Task: estimate the PBEsol+DMFT result for cubic Re₄TiSc [No. 216].
Answer: largest lasting moment of a d shell in the paramagnet 0.135 μB, largest instantaneous moment of a d shell 1.596 μB and mass enhancement of the quasiparticles 1.038

Q: What does PBEsol+DMFT give for rutile VO2 [P42/mnm]?
A: The largest lasting moment of a d shell in the paramagnet is 0.646 μB, the largest instantaneous moment of a d shell is 1.572 μB and the mass enhancement of the quasiparticles is 2.024.

Task: estimate the PBEsol+DMFT result for C54 titanium disilicide [No. 70] (-2.4% strain applied along the [100] axis).
Answer: largest lasting moment of a d shell in the paramagnet 0.070 μB, largest instantaneous moment of a d shell 1.641 μB and mass enhancement of the quasiparticles 1.095

Q: What does PBEsol+DMFT give for tetragonal Zn₂Ni₃W [No. 123]?
A: The largest lasting moment of a d shell in the paramagnet is 0.064 μB, the largest instantaneous moment of a d shell is 0.994 μB and the mass enhancement of the quasiparticles is 1.206.

Q: What does PBEsol+DMFT give for tetragonal AgNi₃Co₂ [No. 123] ((001) biaxial strain, ε = +1.5%)?
A: The largest lasting moment of a d shell in the paramagnet is 1.364 μB, the largest instantaneous moment of a d shell is 1.777 μB and the mass enhancement of the quasiparticles is 3.443.

Task: estimate the PBEsol+DMFT result for NiAgTe [F-43m] (on the lattice of NiCuTe).
Answer: largest lasting moment of a d shell in the paramagnet 0.073 μB, largest instantaneous moment of a d shell 0.911 μB and mass enhancement of the quasiparticles 1.234

Task: estimate the PBEsol+DMFT result for rhombohedral CrZnO₃ [No. 148].
Answer: largest lasting moment of a d shell in the paramagnet 1.972 μB, largest instantaneous moment of a d shell 2.364 μB and mass enhancement of the quasiparticles 4.184

Q: What does PBEsol+DMFT give for MnGa2Se4 [I-4] (-3.6% biaxial strain in the (001) plane)?
A: The largest lasting moment of a d shell in the paramagnet is 4.790 μB and the largest instantaneous moment of a d shell is 4.812 μB.

Q: What does PBEsol+DMFT give for tetragonal SnAlCo₂Fe₈ [No. 139]?
A: The largest lasting moment of a d shell in the paramagnet is 2.358 μB and the largest instantaneous moment of a d shell is 2.654 μB.

Task: estimate the PBEsol+DMFT result for tetragonal Al₂Ru [No. 139].
Answer: largest lasting moment of a d shell in the paramagnet 0.073 μB, largest instantaneous moment of a d shell 1.383 μB and mass enhancement of the quasiparticles 1.093

Task: estimate the PBEsol+DMFT result for MgFeNi2C [P4/mmm].
Answer: largest lasting moment of a d shell in the paramagnet 0.789 μB, largest instantaneous moment of a d shell 1.836 μB and mass enhancement of the quasiparticles 1.939

Task: estimate the PBEsol+DMFT result for cubic SnNiScLi [No. 216].
Answer: largest lasting moment of a d shell in the paramagnet 0.000 μB and largest instantaneous moment of a d shell 0.974 μB

Q: What does PBEsol+DMFT give for orthorhombic manganese telluride [No. 36]?
A: The largest lasting moment of a d shell in the paramagnet is 4.779 μB and the largest instantaneous moment of a d shell is 4.802 μB.

Q: What does PBEsol+DMFT give for monoclinic vanadium tetraphosphide [No. 15]?
A: The largest lasting moment of a d shell in the paramagnet is 0.487 μB, the largest instantaneous moment of a d shell is 1.920 μB and the mass enhancement of the quasiparticles is 1.475.

Q: What does PBEsol+DMFT give for C54 TiGe2 [Fddd]?
A: The largest lasting moment of a d shell in the paramagnet is 0.073 μB, the largest instantaneous moment of a d shell is 1.638 μB and the mass enhancement of the quasiparticles is 1.115.

Q: What does PBEsol+DMFT give for tetragonal GaMnGe [No. 129] ((100) biaxial strain, ε_∥ = -3.6%, ε_⊥ = 0)?
A: The largest lasting moment of a d shell in the paramagnet is 1.989 μB and the largest instantaneous moment of a d shell is 2.623 μB.

Q: What does PBEsol+DMFT give for monoclinic CuAgSr₂S₄ [No. 12]?
A: The largest lasting moment of a d shell in the paramagnet is 0.000 μB and the largest instantaneous moment of a d shell is 0.566 μB.

Task: estimate the PBEsol+DMFT result for rhombohedral AlMo₂C [No. 166].
Answer: largest lasting moment of a d shell in the paramagnet 0.196 μB, largest instantaneous moment of a d shell 1.747 μB and mass enhancement of the quasiparticles 1.124

Q: What does PBEsol+DMFT give for tetragonal Sn₂NiZnY [No. 119]?
A: The largest lasting moment of a d shell in the paramagnet is 0.028 μB, the largest instantaneous moment of a d shell is 0.929 μB and the mass enhancement of the quasiparticles is 1.116.

Task: estimate the PBEsol+DMFT result for Ca2RhNiZn [Imm2].
Answer: largest lasting moment of a d shell in the paramagnet 0.072 μB, largest instantaneous moment of a d shell 0.947 μB and mass enhancement of the quasiparticles 1.158

Q: What does PBEsol+DMFT give for L12 PtFe₃ [No. 221] ((110) biaxial strain, ε = +2.4%)?
A: The largest lasting moment of a d shell in the paramagnet is 2.367 μB and the largest instantaneous moment of a d shell is 2.689 μB.

Q: What does PBEsol+DMFT give for orthorhombic FeCaSrBaO₅ [No. 44] (P = 8 GPa)?
A: The largest lasting moment of a d shell in the paramagnet is 2.055 μB and the largest instantaneous moment of a d shell is 2.368 μB.

Q: What does PBEsol+DMFT give for tetragonal Co₂ZrBa [No. 123]?
A: The largest lasting moment of a d shell in the paramagnet is 0.540 μB, the largest instantaneous moment of a d shell is 1.484 μB and the mass enhancement of the quasiparticles is 2.030.

Q: What does PBEsol+DMFT give for monoclinic Ni₅Co [No. 10]?
A: The largest lasting moment of a d shell in the paramagnet is 1.371 μB, the largest instantaneous moment of a d shell is 1.781 μB and the mass enhancement of the quasiparticles is 2.689.